First-principles data

Within r2SCAN+rVV10 with HSE06 band edges, Cd vacancy in Ag2CdSnS4 in I-42m (remark: further charges may be stable) is found to have a charge-state transition level (0/−2) referenced to the VBM of 0.54 eV and a charge-state transition level (0/−2) under the CBM of 0.78 eV. A gadolinium-for-zinc substitution in Rb₂Zn₂AsP in No. 187 (1c position, (x, y, z) = (1/3, 2/3, 0)) was studied in r2SCAN+rVV10 with HSE06 band edges (remark: further charges may be stable), where its E_ZPL (hole capture, initial charge 0) equals 0.76 eV, its relaxation energy E_rel (hole capture, initial charge 0) equals 0.71 eV, its mean phonon energy of the q → q + 1 hole-capture transition with q = 0 equals 10 meV, its lower bound on the Huang–Rhys factor S for hole capture in charge state 0 equals 68.7 and its classical barrier for nonradiative hole capture in charge state 0 equals 0.00 eV. Within r²SCAN, Mn₂CoIn(001) in No. 44 (In-terminated, with Mn beneath) is found to have a workfunction of 4.39 eV. A phosphorus-for-selenium substitution in As₂Se₃ in No. 12 (on the 4i (0.27, 0, 0.33) site) was studied in HSE, where its charge-state transition level (+1/−1) referenced to the VBM equals 0.35 eV and its charge-state transition level (+1/−1) under the CBM equals 0.65 eV. Within r2SCAN+rVV10, Sr₃LaP₃(110) in No. 198 (P-terminated, with Sr₂P beneath, from the bulk band edges) is found to have an electron affinity of 2.22 eV. Zr on Sr's site in Sr2Zr3O8 in C2/m was studied in r2SCAN with HSE06 band edges (remark: further charges may be stable), where its charge-state transition level (+2/+1) referenced to the VBM equals 4.54 eV and its charge-state transition level (+2/+1) under the CBM equals 0.96 eV. A tungsten-for-indium substitution in ZnInGaO₄ in No. 160 was studied in HSE (remark: further charges may be stable), where its PL FWHM (300 K, hole capture, initial charge +2) equals 0.66 eV. Within r2SCAN+rVV10, HgCd₃Te₄(001) in No. 121 (terminated by half a plane of Cd, with 2 Te beneath) is found to have a computed surface bandgap Eg of 0.74 eV. The (11-20) surface of GaAlSb2 in R3m (ending in GaAlSb2 over GaAlSb2) was studied in r2SCAN+rVV10, where its outward relaxation of surface Ga atoms relative to the slab center equals -0.52 angstrom, its outward relaxation of surface Al atoms relative to the slab center equals -0.52 angstrom and its outward relaxation of surface Sb atoms relative to the slab center equals 0.27 angstrom. Within r²SCAN, the (010) surface of PtF4 in Fdd2 (ending in half a plane of F over half a plane of F and Pt, from the bulk band edges) is found to have an electron affinity of 8.87 eV. Within HSE, a lithium-for-magnesium substitution in Mg₆GeO₈ in No. 225 (remark: further charges may be stable) is found to have a charge-state transition level (0/−1) referenced to the VBM of 0.86 eV and a charge-state transition level (0/−1) under the CBM of 5.33 eV. Within r2SCAN with HSE06 band edges, a cobalt-for-zirconium substitution in monoclinic ZrO₂ is found to have a zero-phonon line energy E_ZPL for capture of an electron by the defect with charge -1 of 2.84 eV, a Franck–Condon relaxation energy on electron trapping by the -1 charge state of 0.82 eV, a mean phonon energy Eph for capture of an electron by the -1 charge state of 69 meV, a HR factor S, lower limit (e⁻ capture, charge state -1) of 11.8, a classical nonradiative multiphonon (NMP) barrier for electron capture in charge state -1 of 1.24 eV and a free-to-bound emission peak (radiative electron capture, initial q = -1) of 2.02 eV. Experiment gives SiO2 (phase not stated) an electron affinity of 0.9 eV. SiO₂(110) in No. 217 (terminated by half a plane of O, with 2 Si beneath, from the bulk band edges) was studied in HSE, where its electron affinity equals 4.20 eV. Interstitial potassium in antifluorite K₂PtCl₆ (atomic chemical potentials pinned by the products of host decomposition) was studied in r2SCAN+rVV10 with HSE06 band edges (remark: further charges may be stable), where its E_form at the VBM (q = +1) equals -0.17 eV and its E_form at the VBM (q = 0) equals 2.03 eV. Within r²SCAN, a dilute solid solution of aluminum in antiperovskite Sc₃SnC (remark: it replaces Sn) is found to have a ΔH_soln (at solute saturation) of -0.24 eV, a solute misfit volume of -1.7 Å³ per solute atom and a binding energy Eb of the most strongly bound adjacent solute–vacancy pair of -0.20 eV. A lithium-for-magnesium substitution in RbMgAsI₆ in No. 149 (atomic chemical potentials pinned by the products of host decomposition) was studied in r2SCAN+rVV10 with HSE06 band edges (remark: further charges may be stable), where its ΔHf (EF = E_VBM + Eg/2) equals 0.05 eV. Within r2SCAN+rVV10 with HSE06 band edges, a vacant terbium site in CsTbZnSe₃ in No. 63 (remark: further charges may be stable) is found to have a zero-phonon line energy E_ZPL for capture of an electron by the defect with charge -2 of 1.35 eV, a Franck–Condon relaxation energy on electron trapping by the -2 charge state of 0.46 eV, a mean phonon energy Eph for capture of an electron by the -2 charge state of 18 meV, a HR factor S, lower limit (e⁻ capture, charge state -2) of 26.0, a classical nonradiative multiphonon (NMP) barrier for electron capture in charge state -2 of 0.43 eV and a free-to-bound emission peak (radiative electron capture, initial q = -2) of 0.89 eV. A nitrogen-for-selenium substitution in Ba₂SeS in No. 166 was studied in HSE, where its charge-state transition level (+1/0) referenced to the VBM equals 1.07 eV, its charge-state transition level (+1/0) under the CBM equals 1.84 eV, its charge-state transition level (0/−1) referenced to the VBM equals 1.90 eV and its charge-state transition level (0/−1) under the CBM equals 1.00 eV. NiPdTe(001) in No. 62 (Te-terminated, with Pd beneath) was studied in r²SCAN, where its workfunction equals 4.54 eV. Within HSE, Cl on O's site in CaGeO3 perovskite in Pnma (site 4c at 0.49 0.25 0.57) is found to have a charge-state transition level (+1/0) referenced to the VBM of 3.86 eV and a charge-state transition level (+1/0) under the CBM of 0.02 eV. Within r2SCAN with HSE06 band edges, antisite dysprosium on the niobium sublattice in Sr₂DyNbO₆ in No. 14 (remark: further charges may be stable) is found to have a zero-phonon line energy E_ZPL for capture of an electron by the defect with charge -1 of 3.57 eV, a Franck–Condon relaxation energy on electron trapping by the -1 charge state of 0.90 eV, a mean phonon energy Eph for capture of an electron by the -1 charge state of 48 meV, a HR factor S, lower limit (e⁻ capture, charge state -1) of 18.6, a classical nonradiative multiphonon (NMP) barrier for electron capture in charge state -1 of 1.98 eV and a free-to-bound emission peak (radiative electron capture, initial q = -1) of 2.67 eV. Within HSE, Ga₂CrS₄ in No. 2 is found to have a computed monolayer band gap of 1.03 eV. An indium-for-cadmium substitution in chalcopyrite CdSnAs₂ in No. 122 (defect formation energy minimized over growth conditions) was studied in r2SCAN+rVV10 with HSE06 band edges (remark: further charges may be stable), where its ΔHf (EF = E_VBM + Eg/2) equals -0.23 eV. Within r²SCAN, the (111) surface of Lu2Ti2O7 in C2/m (ending in O over O and Lu) is found to have a computed surface bandgap Eg of 4.13 eV.